Q: What does r2SCAN+rVV10 give for AgCuSn2Se4 (Fmm2)?
A: The field gradient Vzz (Sn) is -3.58 ×10²¹ V/m² and the field gradient's asymmetry (Sn) is 0.89.

Q: What does r2SCAN+rVV10 give for C$_{13}$H$_{17}$ClN$_2$O (P$\bar{1}$)?
A: The electron mass (at 24° from [11−1]) is 2.9 m_e, the electron mass (at 6° from [011]) is 3.9 m_e and the electron mass (at 18° from a) is 15 m_e.

Q: What does r²SCAN give for Hf2 K2 O5 (Pnna)?
A: The bulk over shear modulus is 2.02, the longitudinal sound speed is 5.01 km/s, the transverse sound speed is 2.74 km/s, the mean sound speed is 3.05 km/s, the Debye temperature is 368 K and the minimum lattice thermal conductivity is 0.96 W/(m K).

Task: estimate the r²SCAN result for Ga1 Hf2 (P6$_3$/mmc).
Answer: interband ε2 (0.5 eV) 27, interband ε2 (0.75 eV) 16, interband ε2 (1 eV) 19, interband ε2 (1.25 eV) 28, interband ε2 (1.5 eV) 22 and interband ε2 (2 eV) 18

Task: estimate the r2SCAN+U+rVV10 shifted to the HSE06 gap result for sinkankasite MnAl(HPO$_4$)$_2$(OH)·6H$_2$O.
Answer: refractive index at 589 nm (nearly perpendicular to the ac plane) 1.53, refractive index at 589 nm (at 48° from a) 1.55 and refractive index at 589 nm (at 31° from c) 1.55

Task: estimate the r2SCAN+U+rVV10 result for Co2MnO6 (P-1).
Answer: mean electron mass 6.00 electron masses

Q: What does HSE give for Fe1 Ir1 O6 Sc1 (P$\bar{3}$1c)?
A: The calculated least direct gap is 1.52 eV.

Q: What does r2SCAN+rVV10 give for Cs1 Fe1 Lu1 Se3 (P2$_1$/m)?
A: The field gradient Vzz (Cs) is -7.98 ×10²¹ V/m², the field gradient's asymmetry (Cs) is 0.62, the quadrupole coupling size (Cs) is 0.662 MHz, the highest NQR line (Cs) is 0.136 MHz, the field gradient Vzz (Lu) is 3.54 ×10²¹ V/m² and the field gradient's asymmetry (Lu) is 0.30.